Compound; Space group; System; Functional; Remark; Result
Ag2Cu2In; R-3m; (10-11) surface, 10.0 Å film; r2SCAN+D3(BJ)-ATM; doubtful: it includes the strain energy of another functional's geometry; surface energy per unit area 0.71 J/m2
orthorhombic GeSi₃Sn₄; Amm2; -; DFT-r2SCAN; -; "lattice parameter a 4.277 angstrom; b-axis length 8.500 angstrom; length of lattice vector c 12.09 angstrom"
hexagonal Ge₂LaMn₆Sn₄ (101̄1) surface; P6/mmm; 12.2-Å-thick slab; DFT-PBEsol; -; surface energy per unit area 1.45 J/m2
orthorhombic GaN₈Sc₆Y; Pmm2; neutral Y-on-Sc antisite (Y_Sc) (site 5 of 6), supercell of 32 atoms; DFT-r2SCAN; doubtful: the cells may differ in a second way, such as a distortion that only some of them made, so their differences needn't come from the stated change; "calculated width of the largest electronic gap close to EF 0.604 eV; calculated E_gap (HOMO-LUMO) 0.604 eV"
GdZnAsO; P4/nmm; (100) surface, 5.9 Å film; DFT-PBEsol; -; conduction band minimum below the vacuum level 3.32 eV
trigonal HgSeTe₂Zn₂; P3m1; -; DFT-HSE06; -; "calculated width of the largest electronic gap close to EF 0.465 eV; calculated E_gap (HOMO-LUMO) 0.465 eV"
LaYGa2Al2; P-3m1; -; DFT-HSE06; -; calculated energy band gap 0.00 eV
trigonal IrO₆RhSr; P312; -; DFT-r2SCAN; doubtful; mean nearest-neighbour (NN) distance of iridium for a coordination number of 6 1.939 angstrom